First-principles data

We ran DD-PBE0 on HSE06 geometries on a S-on-Si substitution in 4H-SiC (4H polytype, charge -1, spin 1/2, on the quasi-cubic site of Si, about Cs symmetry, nucleus: C with 1 S at 1.87 Å and 3 Si at 1.88 Å, 3.27 Å from the atom with the most spin) (remark: rough, as it's sensitive to the k-mesh) and found that its ¹³C isotropic hyperfine parameter a_iso is 53.7 MHz and its anisotropic ¹³C HFC A_aniso (A∥ = A_iso + 2A_aniso) is 12.1 MHz.